When Rb2Co2PaO6 (Cm) is calculated with r2SCAN+U, the density-of-states mass of conduction electrons is 14 m_0, the effective conduction band density of states (300 K) is 1.3e+21 per cm³, the splitting between the lowest CB and the next like-spin CB is 0.00 eV, the energy separation to the opposite-spin conduction band minimum is 1.40 eV, the hole effective mass is 4.2 m_0 and the valence band DOS mass is 4.4 m_0.
We ran r2SCAN+U on LiY$_{5}$Mo$_{2}$O$_{12}$ (Cm) and found that its avg. Bader vol. (Li) is 3.0 Å3, its avg. Bader vol. (Y) is 12.6 Å3, its avg. Bader vol. (Mo) is 10.1 Å3 and its avg. Bader vol. (O) is 14.2 Å3.
When Li$_{2}$AgVSe$_{4}$ (I$\bar{4}$) is calculated with r2SCAN meta-GGA, the formation energy from the elements is -0.85 eV atom⁻¹.
When LuNi (Pnma) is calculated with r2SCAN meta-GGA, the Lu 5d orbital occupancy per atom is 2.2, the lutetium 5d band centre (filled states only, Fermi level at zero) is -2.29 eV, the Lu 4f orbital occupancy per atom is 14, the lutetium 4f band centre (filled states only, Fermi level at zero) is -4.70 eV, the Ni 3d orbital occupancy per atom is 8.9 and the nickel 3d band centre (filled states only, Fermi level at zero) is -1.95 eV.